the reaction SiHF3* → SiHF2* + F* on Si-terminated tetragonal WSi2(112) / rev-vdW-DF2 (remark: not checked against measurements) / reaction energy with each species adsorbed separately -0.88 eV
cyclo[CH(O)CHCH2CHCHCH]* + O* → cyclo[CCH(O)CHCHCHCH2]* + OH* on Rh(211) / r2SCAN+rVV10//rev-vdW-DF2 (remark: not checked against measurements; the slab's lower magnetic state isn't used) / reaction energy with each species adsorbed separately -0.68 eV
the reaction BHBr2* → BHBr* + Br* on Mo(110) / r2SCAN+rVV10//rev-vdW-DF2 (remark: not checked against measurements) / reaction energy with each species adsorbed separately -1.25 eV
conversion of surface-bound Al(CH3)3Cl and RuCl(CO)3 into surface-bound Ru(CH3)Cl(CO)3 and Al(CH3)2Cl on Ru(0001) / r2SCAN+rVV10//rev-vdW-DF2 (remark: this method puts whole depositions too far uphill; a bond is so stretched that an adsorbate may be little more than its pieces) / reaction energy with each species adsorbed separately 1.00 eV
the reaction WCl* → W* + Cl* on W(110) / r2SCAN+rVV10//rev-vdW-DF2 (remark: this method puts whole depositions too far uphill) / reaction energy with each species adsorbed separately -0.03 eV
a-SiO2 with a surface OH coverage of 4.1 per nm², reaction [C6H4N3]* + Mo(CO)6 → [C6H4N3]Mo(CO)5* + CO at a full inhibitor layer of benzotriazole (bound by benzotriazole + OH* → C6H4N3* + H2O; 2.1 per nm²), less one molecule per cell,, surface cell area 1.45 nm² / ωB97M-V//r2SCAN+rVV10 (remark: not checked against measurements; one patch of a glass that a learned potential made; the reference layer relaxed to a lower form; the slab has a lower form) / reaction energy before product desorption, relative to the separated reactants 0.11 eV / reaction energy from the separated reactants to the separated products 0.33 eV
bare Co(0001), reaction HfCl4 → HfCl3* + Cl* at a full inhibitor layer of acetylacetone (enol) (bound by Hacac → C5H7O2* + ½ H2; 2.7 per nm²), less one molecule per cell,, 1.47 nm² cell / rev-vdW-DF2//r2SCAN+rVV10 (remark: not checked against measurements) / reaction energy before product desorption, relative to the separated reactants -1.56 eV
bond-breaking step that turns adsorbed AlCl2F into adsorbed AlCl2 plus fluorine adatom on Al/Ir-terminated IrAl(110) / RPBE//rev-vdW-DF2 (remark: this method puts whole depositions too far uphill) / reaction energy with each species adsorbed separately 0.59 eV
hydroxylated (-111) surface of monoclinic HfO2, bearing 2.3 terminal and 2.3 bridging OH groups per square nanometre, reaction O-H* + O-HfBr3* → (O)2HfBr2* + HBr (later ligand exchange; following O-H* + HfBr4 → O-HfBr3* + HBr; the grafted Hf is bonded to two O and one OH of the surface), 1.31 nm² supercell / ωB97M-V//r2SCAN+rVV10 (remark: not checked against measurements; other bonds change too) / E_rxn to fully separated products 2.68 eV / reaction energy to the adsorbed products, before desorption 2.16 eV / desorption energy of the gaseous product 0.51 eV
IrH(CO)2* fragmentation step giving IrH(CO)* + CO* on an Ir(111) slab / rev-vdW-DF2 (remark: this method puts whole depositions too far uphill) / reaction energy with each species adsorbed separately -0.14 eV
the reaction H2* + Br* → HBr* + H* on Si-terminated tetragonal MoSi2(112) / optB88-vdW//rev-vdW-DF2 (remark: not checked against measurements) / reaction energy with each species adsorbed separately 0.83 eV
CH3C* → CH3* + C* on Al/Rh-terminated RhAl(110) / RPBE//rev-vdW-DF2 (remark: not checked against measurements) / reaction energy with each species adsorbed separately 1.54 eV
bare copper(111), reaction CF3C2H4SH → C3H4F3S* + H* (by S-H scission), surface cell area 0.88 nm² / RPBE//r2SCAN+rVV10 (remark: not checked against measurements) / energy change from isolated reactants to adsorbed products, surface annealed -0.22 eV
a-Al2O3 with a surface OH coverage of 7.2 per nm², reaction SiHCl3 → SiHCl2* + Cl*, surface cell area 1.11 nm² / ωB97M-V//r2SCAN+rVV10 (remark: not checked against measurements; a product has no bond to the surface, and might desorb; one patch of a glass that a learned potential made; other bonds change too; the slab has a lower form) / reaction energy before product desorption, relative to the separated reactants -1.23 eV
reaction Ti(CH3)2Cp2* → Ti(cyclo[CCHCHCHCH])(CH3)2(Cp)* + H* on Si-terminated TiSi(210) (axes b < c < a) / optB88-vdW//rev-vdW-DF2 (remark: this method puts whole depositions too far uphill) / reaction energy with each species adsorbed separately -0.36 eV
MoO2Cl* → MoOCl* + O* on the Si-terminated Mo3Si(110) surface / RPBE//rev-vdW-DF2 (remark: this method puts whole depositions too far uphill) / reaction energy with each species adsorbed separately 0.18 eV
P2O5-SiO2 glass with an atomic ratio Si:P of 8:1 (model composition Si32P4O74), reaction Si-O + H2 → Si-H + H-O of one molecule with one Si-O bond, single site chosen for a low-energy product: bond length 1.63 Å, Si under attack with 4 O neighbors, departing O with 2 Si neighbors and a bond angle of 156° / r2SCAN+rVV10 (remark: this method missed its lab check on reaction energies; the glass is a bond-switching model) / reaction energy ΔE referenced to the isolated molecule and the bare glass, negative if favorable 0.51 eV